Calculated properties

crystal & symmetry & system & method & remark & net p spin on the atom (in its PAW sphere) [electrons] \\
\hline
wurtzite aluminum nitride & P6₃mc, #186 & substitutional zinc on the aluminum site complexed with an aluminum vacancy defect, charge -1, spin 3/2, about Cs symmetry, nucleus: N with 3 Al at 1.84 Å, 3.24 Å from the atom with the most spin & DFT-HSE06 & - & 0.229 \\
hexagonal gallium nitride & - & substitutional boron on the gallium site complexed with substitutional indium on the gallium site, charge +1, spin 1/2, about C1 symmetry, nucleus: N with 3 Ga at 1.93 Å, with the most spin & DFT-HSE06 & - & 0.525 \\
m-hafnium oxide & - & substitutional nitrogen on the oxygen site complexed with substitutional zirconium on the hafnium site, charge 0, spin 1/2, on the O site with 3 Hf at a mean 2.08 Å, about C1 symmetry, nucleus: N with 2 Hf at 2.10 to 2.11 Å and 1 Zr at 2.19 Å, part of the defect and with the most spin & DFT-HSE06 & this charge is never the stable one & 0.510 \\
monoclinic ZrO2 & P21/c & Cl on O's site next to N on O's site, charge +3, spin 1/2, on the O site with 3 Zr at a mean 2.09 Å and the O site with 3 Zr at a mean 2.09 Å, about C1 symmetry, nucleus: O with 3 Zr at 2.07 to 2.14 Å, 2.7 Å from the atom with the most spin & DFT-HSE06 & - & 0.024 \\
α-alumina & - & substitutional gallium on the aluminum site complexed with an oxygen vacancy defect, charge -1, spin 1/2, about C1 symmetry, nucleus: O with 4 Al at 1.83 to 2.00 Å, 2.9 Å from the atom with the most spin & DFT-HSE06 & - & 0.017 \\
β-Ga2O3 & C2/m & Fe on Ga's site next to Zn on Ga's site, charge +2, spin 3, on the Ga site with 4 O at a mean 1.84 Å and the Ga site with 6 O at a mean 2.00 Å, about C1 symmetry, nucleus: O with 2 Ga at 1.90 to 2.03 Å and 1 Zn at 1.98 Å, 3.63 Å from the atom with the most spin & DFT-HSE06 & the ground state is unsure & 0.557 \\